DFT results

crystal	symmetry	theory	remark	DOS near EF (about ±0.2 eV) [states/eV per atom]	Fermi velocity averaged over the Fermi surface [10⁵ m/s]	spin polarisation near the Fermi level [%]	maximum atom-resolved spin moment [μB]
VMn2Co	Fm-3m	MS-PBEl	doubtful	0.525	2.400	33.32	2.892